Computed values

Crystal & Space group & Method & Volume per atom [Å³/atom] \\
\hline
SrPdAuAsBi & P4/nmm & SevenNet-0 (machine-learned potential) & 25.1 \\
Rb2Ba2AsSb & P4mm & PBEsol & 45.5 \\
SnZnHg2S4 & P-42m & PET-OMat-S (machine-learned potential) & 26.8 \\
Mo3MnAl2C2 & P3m1 & PET-OMat-S (machine-learned potential) & 12.8 \\
Pt4Se5STe2 & P1 & rVV10 & 22.7 \\
Pb2SeTe & R3m & SOGGA & 30.9 \\
ScClI2 & C2/m & rVV10 & 35.4 \\
Mo10B4AsP & I422 & PBEsol & 12.4 \\